| Crystal | Space group | Case | Theory | Remark | Result |
|---|---|---|---|---|---|
| otherwise clean GaP(110) | - | reaction AsH2* + H* → AsH* + H2(g) (elimination from an adsorbed fragment; the group's H leaves with the other site's H) at two bonded surface atoms (Ga-AsH2 and P-H), 1.25 nm² cell | r²SCAN+rVV10 | - | H–H separation in the transition state (bond formed in the reaction) 0.89 Å; TS bond length of the scissile As-H bond 1.88 Å; TS bond length of the scissile P-H bond 1.98 Å; lower limit of the transition-state imaginary vibrational frequency 327 cm^-1 |
| a-In-Zn-O (cation ratio In:Zn = 2:1) | - | O atom (bonded to 4 In at 2.05 to 2.34 Å), pristine, quenched model 8 | r2SCAN meta-GGA | such values missed their lab check; a learned potential made the glass; the sign means little, as η is near 1 | ¹⁷O quadrupolar coupling constant C_Q -1.56 MHz; electric-field-gradient (EFG) asymmetry η 0.99 |
| hexagonal La2O3 | P-3m1 | Si on La's site next to interstitial O, charge +2, spin 1/2, about Cs symmetry, nucleus: O with 4 La at 2.34 to 2.41 Å and 1 O at 2.58 Å, 2.58 Å from the atom with the most spin | HSE06 hybrid DFT | - | isotropic hyperfine interaction with the oxygen-17 nucleus -5.96 MHz; ¹⁷O anisotropic HFCC A_aniso (A∥ = A_iso + 2A_aniso) -5.66 MHz; eQV_zz/h at the ¹⁷O nucleus 0.21 MHz; EFG asymmetry (Vxx − Vyy)/Vzz 0.70; atomic spin population (Voronoi partitioning) 0.031 electrons; atomic s spin population ρs (PAW sphere) 0.001 electrons |
| a-In-Zn-O (cation ratio In:Zn = 1:5) | - | Zn atom (bonded to 4 O; 3.36 Å from the defect) at interstitial H (charge -1; as H on metal; nearest metals Zn at 1.7 Å, In at 1.9 Å, Zn at 2.7 Å, Zn at 2.8 Å and Zn at 3.0 Å) | HSE06 on r²SCAN geometries | such values missed their lab check; a learned potential made the glass; usually not the lowest form at this charge; includes a lasting rearrangement of the glass | C_Q(⁶⁷Zn) -16.0 MHz |